## LaScPd2 [P4/mmm]
HSE06 hybrid DFT results
electronic density of states near the Fermi level (within about 0.2 eV): 0.731 states/eV per atom
mean magnitude of the group velocity on the Fermi surface: 5.205 10⁵ m/s

## Cd$_2$Zn$_3$S$_4$Se [Imm2, No. 44], (100)-oriented surface, 5.9 Å thin film
HISS results
theoretical smallest valence-to-conduction band gap at the same k-point: 3.205 eV

## NiSiP$_2$ [P3m1, No. 156], (11-20)-oriented surface, 8.6 Å thin film
r2SCAN+rVV10 results
electronic density of states near the Fermi level (within about 0.2 eV): 0.363 states/eV per atom

## ScGeBiTe$_4$ [R3m, No. 160], two-dimensional structure, 1 layer thick
vdW-DF2 results
remark: doubtful
electron affinity (EA): 4.9 eV

## Cu$_4$Sn$_3$SiP$_8$ [C2, No. 5]
PET-MAD-S 1.6 (machine-learned potential) results
formation energy: -0.1 eV atom⁻¹

## FePt$_2$Ni [I-4m2, No. 119], (100)-oriented surface, 7.4 Å thin film
DFT (PBEsol) results
surface energy γ: 2.4 J m-2

## Mg$_2$Zr$_2$Ti [I4/mmm, No. 139], (110)-oriented surface, 8.5 Å thin film
DFT-LDA results
electronic density of states near the Fermi level (within about 0.2 eV): 1.282 states/eV per atom

## FeSO$_4$ (ferrous sulphate) [Pmn2$_1$, No. 31]
r2SCAN+rVV10 results
remark: not the ground state
largest local spin magnetic moment μ$_{spin}$: 3.570 μB
observed: FeSO4 (orthorhombic, Cmcm): ordered moment 4.1 μB (for Fe, 4.2 K)